First-principles data

arsenic triselenide (As2Se3) in C2/m, monoclinic, P(i) defect by HSE06 hybrid DFT (remark: this charge state isn't settled) → distance from the P atom to its nearest neighbour, Se (charge +5) 2.16 Å, distance from the P atom to its nearest neighbour, Se (charge +3) 2.25 Å, distance from the P atom to its nearest neighbour, Se (charge -1) 2.18 Å
wurtzite cadmium selenide, P(Cd) defect by DD-RSH-CAM → distance from the P atom to its nearest neighbour, Se (charge +3) 2.23 Å, displacement of the P atom from the lattice site (charge +3) 0.01 Å, distance from the P atom to its nearest neighbour, Se (charge +1) 2.30 Å, displacement of the P atom from the lattice site (charge +1) 1.61 Å, distance from the P atom to its nearest neighbour, Se (charge 0) 2.45 Å, displacement of the P atom from the lattice site (charge 0) 0.63 Å
γ-indium monoselenide in R3m, rhombohedral, P(i) defect by r²SCAN+rVV10 → distance from the P atom to its nearest neighbour, Se (charge +1) 2.33 Å, distance from the P atom to its nearest neighbour, In (charge 0) 2.47 Å, distance from the P atom to its nearest neighbour, In (charge -1) 2.45 Å
2H-MoSe2 in P63/mmc, interstitial P by r²SCAN+rVV10 → distance from the P atom to its nearest neighbour, Se (charge -1) 2.06 Å